At the revTPSS level, Ag replacing Pd in PtPdSi in I-4m2 (1 out of 8) (remark: doubtful: it includes the strain energy of another functional's geometry) shows a substitutional energy of 1.68 eV.
According to r2SCAN, Se replacing N in Ga4PN3 in P-43m (1 out of 12) (remark: doubtful) has a substitutional energy of 0.27 eV.
According to optB88-vdW, Y substituting for Sr in SrAl4 in I4/mmm (1 in 5) (remark: doubtful: it includes the strain energy of another functional's geometry) has a substitutional energy of 0.41 eV.
According to PET-OMat-S (machine-learned potential), Ga replacing Ge in Pt2Pd2GeSi3 in Pm (1 out of 4) has a substitutional energy of -0.53 eV.
At the PBEsol level, N substituting for O (site 3 of 3) in beta-Ga2O3 in C2/m (1 in 18) shows a substitutional energy of 4.63 eV.
According to r²SCAN+D3(BJ), I replacing Se (site 5 of 7) in Al8Se7S in Pm (1 out of 14) has a substitutional energy of 1.51 eV.
At the rev-vdW-DF2 level, Al substituting for Si in ZnSiN2 in R3m (1 in 7) (remark: doubtful: it includes the strain energy of another functional's geometry) shows a substitutional energy of -0.91 eV.
At the PET-OMAD-S (machine-learned potential) level, Ag replacing Mg in BaMg2P2 in P-3m1 (1 out of 12) shows a substitutional energy of 1.47 eV.